1. NiZrSi2 (Pmn21, orthorhombic), (100) facet, 3.9 Å thick film: PBE (remark: doubtful) density of states within about 0.2 eV of the Fermi level 0.460 states/eV per atom
2. Pd3Al2 (I4/mmm, tetragonal), (110) facet, 4.4 Å thick film: PBE (remark: doubtful) density of states within about 0.2 eV of the Fermi level 0.489 states/eV per atom
3. Ti2PdZn (P4/mmm), (110) surface, 4.5 Å film: PBEsol density of states within about 0.2 eV of the Fermi level 1.707 states/eV per atom
4. CrMnSe2 (P-3m1): PBE (remark: not the ground state) density of states within about 0.2 eV of the Fermi level 0.527 states/eV per atom, mean Fermi velocity 3.454 10⁵ m/s, spin polarisation near the Fermi level 6.66 %, largest spin moment on one atom 3.878 μB
5. iron (Fe) (Fm-3m, cubic), (110) facet, 7.2 Å thick film: WC (remark: doubtful) density of states within about 0.2 eV of the Fermi level 1.916 states/eV per atom
6. γ′-AlCu3, (100) facet, 8.3 Å thick film: r2SCAN density of states within about 0.2 eV of the Fermi level 0.358 states/eV per atom
7. titanium nitride (TiN) (P63/mmc, hexagonal), (10-10) facet, 7.6 Å thick film: PBEsol density of states within about 0.2 eV of the Fermi level 0.396 states/eV per atom
8. SnCdCu2 (P-6m2, hexagonal), (11-20) facet, 4.2 Å thick film: PBEsol density of states within about 0.2 eV of the Fermi level 0.680 states/eV per atom
9. niobium monohydride (NbH), thin (001)-oriented layer, thickness: approx. 8 Å: revPBE density of states within about 0.2 eV of the Fermi level 0.817 states/eV per atom
10. ordered Ti0.5Zr0.5 (Pmmn, orthorhombic), (100) facet, 7.6 Å thick film: PBEsol density of states within about 0.2 eV of the Fermi level 1.332 states/eV per atom
11. WCrSi4 (Cmmm), (100) surface, 4.4 Å film: LDA (remark: doubtful) density of states within about 0.2 eV of the Fermi level 0.781 states/eV per atom
12. B20 nickel monosilicide: PBEsol density of states within about 0.2 eV of the Fermi level 0.342 states/eV per atom
13. SnHgSeTe (R3m), sheet, 4 layers: LDA density of states within about 0.2 eV of the Fermi level 0.174 states/eV per atom
14. Al5Ni (P2/m, monoclinic): r2SCAN+rVV10 density of states within about 0.2 eV of the Fermi level 0.354 states/eV per atom
15. MoTiSi4 (F222, orthorhombic), (110) facet, 6.1 Å thick film: PBE density of states within about 0.2 eV of the Fermi level 0.618 states/eV per atom
16. NbTaCS (Imm2, orthorhombic), (010) facet, 4.7 Å thick film: PBEsol density of states within about 0.2 eV of the Fermi level 0.730 states/eV per atom
17. rock-salt lanthanum monotelluride (Fm-3m, cubic): r2SCAN density of states within about 0.2 eV of the Fermi level 0.669 states/eV per atom, mean Fermi velocity 6.770 10⁵ m/s
18. VNb, thin (100)-oriented layer, about 8 Å thick, with tungsten in place of the outermost vanadium: PBEsol (remark: doubtful) density of states within about 0.2 eV of the Fermi level 1.182 states/eV per atom
19. AgAuCuSn (P3m1), (11-20) surface, 4.2 Å film: PBEsol (remark: doubtful: the k-mesh, or the interpolation on it, may be too coarse) density of states within about 0.2 eV of the Fermi level 0.349 states/eV per atom
20. B2 AlIr (Pm-3m, cubic), (110) facet, 8.5 Å thick film: PBEsol density of states within about 0.2 eV of the Fermi level 0.415 states/eV per atom
21. Hf2Au, (001) film, about 12 Å thick: PBEsol density of states within about 0.2 eV of the Fermi level 1.391 states/eV per atom
22. Al5Co, thin (001)-oriented layer, ~13 Å thick ({111} of the parent cubic lattice), outermost Al replaced by In: r2SCAN density of states within about 0.2 eV of the Fermi level 0.520 states/eV per atom
23. Si2CGe (R3m): LDA density of states within about 0.2 eV of the Fermi level 0.233 states/eV per atom, mean Fermi velocity 8.398 10⁵ m/s
24. IrRu (C2/m, monoclinic), (100) facet, 17.5 Å thick film: PBEsol density of states within about 0.2 eV of the Fermi level 1.054 states/eV per atom